Computed values

| Compound | Symmetry | Case | Theory | Remark | Result |
|---|---|---|---|---|---|
| CH3CH_ads → CH2CH_ads + H_ads on aluminum-terminated theta-phase CuAl2(001) | - | - | rev-vdW-DF2 | - | length of the breaking C-H bond in the transition state 1.59 Å; ν_imag of the transition state (magnitude, slab frozen) 1145 cm⁻¹; ZPE correction to the forward barrier -0.17 eV |
| chd adsorbed on Si-terminated tetragonal WSi2(112) | - | chd: 1,3-cyclohexadiene | RPBE//rev-vdW-DF2 | the same calculation in rev-vdW-DF2 missed its lab check | adsorption energy ΔE_ads (exothermic negative) -0.99 eV; ΔE_form (ref. CH4(g) and H2(g)) 6.27 eV |
| glassy InGaZnO4 | - | O atom (neighbours Ga at 1.89 Å (which has 4 O), Ga at 1.92 Å (4 O), In at 2.20 Å (5 O), Zn at 2.20 Å (5 O); 2.54 Å from the defect) at an O vacancy (charge +2; the missing O was bonded to 3 In and 1 Ga; nearest metals Ga at 2.2 Å, In at 2.2 Å, In at 2.3 Å, In at 2.6 Å and Ga at 3.4 Å) | LAK with a full core hole on r2SCAN geometries | such values missed their lab check; a learned potential made the glass | O K-edge XANES onset shift (same atom, with defect minus without) -0.03 eV; O K-edge XANES centroid shift (same atom, with defect minus without) -0.16 eV |
| the gas-phase dissociative ionization e⁻ + MoH2F → MoH2⁺ (rearranged) + F + 2 e⁻ | - | - | B2GP-PLYP-D3(BJ)//ωB97X-D3(BJ) | not checked against measurements | thermochemical threshold at 0 K 12.16 eV |
| α-quartz SiO2(0001) with 9.7 geminal silanols per nm², after replacing 9.7 OH per nm² by F | - | reaction OH(surface) + 1/2 F2(g) → F(surface) + 1/2 O2(g) + 1/2 H2(g), in-plane supercell area: 1.44 nm2 | r2SCAN+rVV10 | not checked against measurements | mean differential reaction energy over the range from zero to this coverage -0.54 eV |
| cubic Sc2O3 | Ia-3 | C on O's site | r2SCAN with HSE06 band edges | - | no-phonon line energy for hole trapping by the defect in charge state +1 2.87 eV; d_FC (hole capture, initial charge state +1) 0.99 eV; ⟨ħω⟩ (h⁺ capture, initial q = +1) 79 meV; lower limit on the Huang–Rhys factor for hole capture by a center of charge +1 12.5; classical hole capture barrier from the configuration coordinate diagram (initial charge +1) 0.89 eV; emission FWHM at 300 K for hole capture in charge state +1 0.69 eV |
| trigonal Te | - | substitutional Sn impurity (Sn_Te), using elemental reference phases for the atomic chemical potentials | HSE06 | an unsure finite-size correction; not checked against measurements | formation energy for E_F in the middle of the band gap 0.18 eV; most stable charge state with the Fermi level at midgap -2 e; E_f(q = 0, E_F = E_VBM) 0.64 eV; E_f(q = -1, E_F = E_VBM) 0.72 eV; E_f(q = -2, E_F = E_VBM) 0.90 eV |
| amorphous HfO2 with 6.7 OH/nm² | - | reaction Hf(NMe2)4 → HfC8H24N4(H)* (in which the surface's O-H bond parts, with what it took from the surface in brackets; Hf(NMe2)4 = tetrakis(dimethylamido)hafnium) at a full inhibitor layer of ethanol (bound by EtOH + OH* → C2H5O* + H2O; 5.9 per nm²), less one molecule per cell,, 1.19 nm² periodic slab model | ωB97M-V//r2SCAN+rVV10 | not checked against measurements; one patch of a glass that a learned potential made | E_TS − E(separated reactants) -0.17 eV; activation barrier from the adsorbed state 0.80 eV; ΔE‡ shift of the TS level by the inhibitor (inhibited − uninhibited, best site on each) 2.47 eV |